DFT results

Task: estimate the HSE06 ΔSCF on r2SCAN+rVV10 geometries result for an N atom (in a molecule with no bond to the surface; bonded to 2 C and Si; accepting an H bond from N; one of 2 alike) of intact adsorbed SiH2(NEt2)2 on β-Si3N4(0001) termination carrying 6.0 NH2 + 6.0 NH per nm² (coverage 0.67 × 10¹⁴ cm⁻²) (remark: not checked against measurements).
Answer: core-level N 1s binding-energy shift (relative to N bonded to 2 C and Si in gaseous SiH2(NEt2)2) -0.83 eV

Task: estimate the PBEsol ΔSCF on r2SCAN+rVV10 geometries result for an N atom (in C12H29N3Ta; bonded to C and Ta) of the adsorbed product of the step O-H* + Ta(NtBu)(NEt2)3 → O-Ta(NtBu)(NEt2)2* + HNEt2 on hydroxyl-covered monoclinic ZrO2(001) with a bridging OH density of 7.5 × 10¹⁴ cm⁻² (coverage 0.93 × 10¹⁴ cm⁻²) (remark: not checked against measurements; the product may have lower forms).
Answer: core-level N 1s binding-energy shift (relative to N bonded to C and Ta in gaseous Ta(NtBu)(NEt2)3) -0.30 eV

Task: estimate the PBEsol ΔSCF on r2SCAN geometries result for N on O's site next to Ta on Hf's site in HfZrO4 in Pc (polar orthorhombic phase, Hf and Zr in alternate (001) planes, charge -2, on the O site with 2 Hf at 2.13 to 2.25 Å and 2 Zr at 2.13 to 2.26 Å, atom: N with 1 Ta at 1.98 Å, 2 Zr at 2.15 to 2.21 Å and 1 Hf at 2.21 Å, part of the defect) (remark: such values missed their lab check).
Answer: core-level N 1s binding-energy shift (relative to N on O's site at charge -1) 0.32 eV

Q: What does HSE06 ΔSCF give for an N atom (bonded to 3 Ga at 1.81 to 1.89 Å; 2.7 Å from the defect's centre; 1.2 Å into the GaN from the interface at the N face (000-1) of GaN) at an N vacancy (charge +3; 3.3 Å into the GaN from the interface at the N face (000-1) of GaN) in a stack of Si3N4 on the polar faces of GaN (remark: atoms' shifts narrowly missed their lab check; one small model of the interface)?
A: The core-level N 1s binding-energy shift (relative to the same atom without the defect) is 1.64 eV.

Task: estimate the PBEsol ΔSCF on r2SCAN+rVV10 geometries result for an N atom (in C9H17HfN2; bonded to 2 C and Hf; accepting an H bond from O; one of 2 alike) of the adsorbed product of the step O-H* + HfCp(NMe2)3 → O-Hf(C5H5)(NMe2)2* + HNMe2 on α-cristobalite SiO2(101) surface with 4.9 single silanol groups per nm² (coverage 0.61 × 10¹⁴ cm⁻²) (remark: not checked against measurements; the product may have lower forms).
Answer: core-level N 1s binding-energy shift (relative to N bonded to 2 C and Hf in gaseous HfCp(NMe2)3, a mean over 3 such atoms) 0.61 eV

Q: What does HSE06 ΔSCF on r2SCAN geometries give for Be on Ga's site next to interstitial H in wurtzite GaN in P63mc (charge 0, atom: N with 1 H at 1.01 Å and 3 Ga at 1.94 Å, 1.0 Å from the defect) (remark: such values missed their lab check)?
A: The core-level N 1s binding-energy shift (relative to the perfect crystal) is 0.79 eV.

Task: estimate the r2SCAN ΔSCF on r2SCAN+rVV10 geometries result for an N atom (bonded to 2 C and Zr; one of 3 alike) of intact adsorbed Zr(NMe2)4 on (2×1)-reconstructed Si(100) surface with each dimer atom capped by one F (coverage 0.85 × 10¹⁴ cm⁻²) (remark: not checked against measurements; at best metastable, as a reacted form is lower).
Answer: core-level N 1s binding-energy shift (relative to N bonded to 2 C and Zr in gaseous Zr(NMe2)4) 0.78 eV, initial-state part of the N 1s shift (relative to N bonded to 2 C and Zr in gaseous Zr(NMe2)4) 1.77 eV and final-state (screening) part of the N 1s shift (relative to N bonded to 2 C and Zr in gaseous Zr(NMe2)4) -0.99 eV

Q: What does PBEsol ΔSCF on HSE06 geometries give for an N atom (bonded to 1 H at 1.01 Å, 1 Al at 1.90 Å and 2 Ga at 1.97 Å; bonded to the added H; 6.4 Å into the Al0.25Ga0.75N from the interface at the N face (000-1) of Al0.25Ga0.75N) at interstitial H (charge +1; 5.4 Å into the Al0.25Ga0.75N from the interface at the N face (000-1) of Al0.25Ga0.75N) in a stack of Al2O3 on (0001)-oriented Al0.25Ga0.75N (remark: atoms' shifts narrowly missed their lab check; one small model of the interface; the glass has partly ordered)?
A: The core-level N 1s binding-energy shift (relative to the mean line inside the Al0.25Ga0.75N without the defect) is 1.22 eV, the initial-state part of the N 1s shift (relative to the mean line inside the Al0.25Ga0.75N without the defect) is 0.84 eV and the final-state (screening) part of the N 1s shift (relative to the mean line inside the Al0.25Ga0.75N without the defect) is 0.38 eV.

Q: What does HSE06 ΔSCF give for an N atom (bonded to 1 H at 1.02 Å and 2 Si at 1.71 to 1.76 Å; 3.2 Å from the defect's centre; 0.2 Å into the amorphous Si3N4 from the interface) at interstitial H (charge +1; 0.9 Å into the amorphous Si3N4 from the interface) in a stack of Si(001)–Si3N4 interface (remark: atoms' shifts narrowly missed their lab check; one small model of the interface; a bond of the stack has broken)?
A: The core-level N 1s binding-energy shift (relative to the mean line inside the amorphous Si3N4 without the defect) is 0.23 eV.

Task: estimate the all-electron r2SCAN ΔSCF on r2SCAN+rVV10 geometries result for an N atom (bonded to O and Co) of gaseous tricarbonyl(nitrosyl)cobalt (Co(CO)3(NO)) (molecule in vacuo).
Answer: core-level N 1s binding-energy shift (relative to N bonded to 3 H in gaseous NH3) 2.96 eV

Q: What does HSE06 ΔSCF on r2SCAN+rVV10 geometries give for an N atom (in C2H7GaNO; bonded to 2 C and Ga, and to Zn of the surface) of the adsorbed product of the step O-Ga(NMe2)2* + H2O → O-Ga(NMe2)(OH)* + HNMe2 (earlier: Ga(NMe2)3 monomer binds at O-H and loses NMe2 as HNMe2) on hydroxylated wurtzite ZnO(0001) (5.6 bridging OH/nm²) (coverage 0.92 × 10¹⁴ cm⁻²) (remark: not checked against measurements; the slab has an unscreened polarization field; the product may have lower forms)?
A: The core-level N 1s binding-energy shift (relative to N bonded to 2 C and Ga in gaseous Ga(NMe2)3) is -1.80 eV.

Task: estimate the HSE06 ΔSCF on r2SCAN geometries result for nitrogen on the oxygen site next to zinc on the gallium site in monoclinic Ga2O3 (charge 0, on the O site with 3 Ga at 1.84 to 1.94 Å and the Ga site with 4 O at 1.84 to 1.87 Å, atom: N with 1 O at 1.57 Å, 2 Ga at 1.93 to 2.00 Å and 1 Zn at 2.00 Å, part of the defect) (remark: such values missed their lab check).
Answer: core-level N 1s binding-energy shift (relative to N on O's site at charge -1) 3.38 eV